DFT results

Q: What does GGA-PBEsol give for CuBiOTe (space group P4/nmm) ((100) in-plane biaxial strain of +1%)?
A: The strain energy is 1.305 meV atom⁻¹ and the avg. in-plane stress (+ = tension) is 1.191 GPa.

Task: estimate the MACE-MPA-0 (machine-learned potential) result for Pd4GeSi (space group P-6) ((0001) in-plane biaxial strain of -0.75%).
Answer: strain energy 0.768 meV atom⁻¹ and avg. in-plane stress (+ = tension) -1.093 GPa

Q: What does PET-OMAD-S (machine-learned potential) give for tetragonal perovskite barium titanate (+1% [001] uniaxial strain, lateral dimensions fixed)?
A: The strain energy is 0.481 meV atom⁻¹ and the uniaxial stress (+ tensile, − compressive) is 1.167 GPa.

Q: What does PET-MAD-S 1.6 (machine-learned potential) give for Ti2NbN3 (space group C2/m) (sheared by +2.4% between the [010] and [100] axes)?
A: The strain energy is 2.300 meV atom⁻¹ and the shear stress component is 3.136 GPa.

Task: estimate the DFT-LDA result for CdHg4S5 (space group I-4m2) (+1.5% axial strain in the [110] direction).
Answer: strain energy 0.425 meV atom⁻¹ and uniaxial stress (+ tensile, − compressive) 0.386 GPa

Q: What does PET-OMat-S+D3(BJ) (machine-learned potential) give for AlBNP (space group P-6m2) ((0001) in-plane biaxial strain of -0.75%)?
A: The strain energy is 3.118 meV atom⁻¹ and the avg. in-plane stress (+ = tension) is -4.704 GPa.

Task: estimate the PET-OMat-S (machine-learned potential) result for alpha-tungsten trioxide (space group P4/nmm) (+0.75% axial strain in the [001] direction) (remark: doubtful).
Answer: strain energy 0.811 meV atom⁻¹ and uniaxial stress (+ tensile, − compressive) 1.402 GPa

Task: estimate the SevenNet-0 (machine-learned potential) result for Fe2Co3PtNi6 (space group Pm) ((010) in-plane biaxial strain of +1%).
Answer: strain energy 1.134 meV atom⁻¹ and avg. in-plane stress (+ = tension) 1.560 GPa

Q: What does r²SCAN give for wurtzite gallium arsenide (space group P6_3mc) (-0.75% axial strain in the [0001] direction)?
A: The strain energy is 0.638 meV atom⁻¹ and the uniaxial stress (+ tensile, − compressive) is -1.187 GPa.

Task: estimate the GGA-PBEsol result for Ag4TeO5 (space group P-1) (+2% (010) biaxial strain, out-of-plane dimension fixed).
Answer: strain energy 4.296 meV atom⁻¹ and avg. in-plane stress (+ = tension) 2.744 GPa

Task: estimate the EAM (force field) result for Co3Pd5Ni2 (space group P3m1) (-1.5% axial strain in the [11-20] direction).
Answer: strain energy 1.583 meV atom⁻¹ and uniaxial stress (+ tensile, − compressive) -2.636 GPa

Task: estimate the GGA-PBE result for BeZnSe2 (space group P3m1) (+4.5% shear strain between [0001] and [11-20]).
Answer: strain energy 3.904 meV atom⁻¹ and shear stress component 1.363 GPa

Task: estimate the PET-OMat-S (machine-learned potential) result for 2H-silicon carbide ((0001) in-plane biaxial strain of -0.75%).
Answer: strain energy 2.202 meV atom⁻¹ and avg. in-plane stress (+ = tension) -4.553 GPa

Task: estimate the MACE-MPA-0 (machine-learned potential) result for a two-dimensional crystal of niobium diselenide (NbSe2) (in-plane ε_xx = ε_yy = -1.5%).
Answer: strain energy 4.508 meV atom⁻¹ and mean in-plane stress (σ_xx + σ_yy)/2 (negative in compression) -1.390 N/m

Task: estimate the PET-OMat-S (machine-learned potential) result for BaSrMgReO6 (space group F-43m) (-0.75% uniaxial strain along [001]).
Answer: strain energy 0.321 meV atom⁻¹ and uniaxial stress (+ tensile, − compressive) -1.082 GPa

Task: estimate the PET-OMAD-S (machine-learned potential) result for Ag3CuAl8 (space group C222) (-1.6% biaxial strain in the (001) plane).
Answer: strain energy 3.433 meV atom⁻¹ and avg. in-plane stress (+ = tension) -2.164 GPa

Task: estimate the GGA-PBEsol result for LiNaO (space group P4/nmm) ((001) in-plane biaxial strain of -0.8%).
Answer: strain energy 0.627 meV atom⁻¹ and avg. in-plane stress (+ = tension) -0.976 GPa

Task: estimate the GGA-PBEsol result for PbZr3O4F6 (space group Fm-3m) ((001) in-plane biaxial strain of -1.5%).
Answer: strain energy 4.734 meV atom⁻¹ and avg. in-plane stress (+ = tension) -4.076 GPa

Task: estimate the PET-OMat-S (machine-learned potential) result for LiNbO3-type nickel titanate ((0001) in-plane biaxial strain of -1%).
Answer: strain energy 2.099 meV atom⁻¹ and avg. in-plane stress (+ = tension) -3.321 GPa

Task: estimate the PET-OMat-S (machine-learned potential) result for rocksalt indium monotelluride ((001) in-plane biaxial strain of -3.6%).
Answer: strain energy 23.78 meV atom⁻¹ and avg. in-plane stress (+ = tension) -3.779 GPa

Q: What does MACE-MPA-0 (machine-learned potential) give for PdNi (space group R-3m) ((0001) in-plane biaxial strain of -2%)?
A: The strain energy is 12.33 meV atom⁻¹ and the avg. in-plane stress (+ = tension) is -7.860 GPa.

Q: What does PBEsol+D3 give for LiSbS2 (space group R-3m) (+2% uniaxial strain along [11-20], other dimensions held)?
A: The strain energy is 2.635 meV atom⁻¹ and the uniaxial stress (+ tensile, − compressive) is 2.082 GPa.

Q: What does GGA-PBE give for potassium niobate (KNbO3) (space group Pm-3m) (+2.4% [111] uniaxial strain, lateral dimensions fixed)?
A: The strain energy is 6.549 meV atom⁻¹ and the uniaxial stress (+ tensile, − compressive) is 6.885 GPa.

Task: estimate the PET-MAD-S 1.6 (machine-learned potential) result for WMoO6 (space group P2_1) (-1.5% axial strain in the [010] direction).
Answer: strain energy 1.605 meV atom⁻¹ and uniaxial stress (+ tensile, − compressive) -1.684 GPa